DFT results

r²SCAN+U gives HgFeHF6 [P1] a NN H–F separation of 1.04 Å, a NN Fe–F separation of 1.87 Å and a NN Hg–F separation of 2.22 Å.
r²SCAN predicts that Sr2RhIr3As4 [P-4m2] has a ΔEf of -0.7 eV atom⁻¹.
r²SCAN predicts that Cu2ZnInS4 [I-42m] has an ε′(633 nm) of 3.5 and an absorptive part ε2 of the complex permittivity for 633 nm light of 0.95.
r²SCAN gives orthorhombic CaZrO3 [Pnma] a principal component of the electric field gradient at the calcium site of -2.58 ×10²¹ V/m², an electric field gradient asymmetry η at the calcium nucleus of 0.37, a modulus of the calcium nuclear quadrupole coupling e²Qq/h of 2.54 MHz, a highest zero-field quadrupole resonance frequency of the Ca nuclei of 0.538 MHz, a principal component of the electric field gradient at the zirconium site of 2.49 ×10²¹ V/m² and an electric field gradient asymmetry η at the zirconium nucleus of 0.49.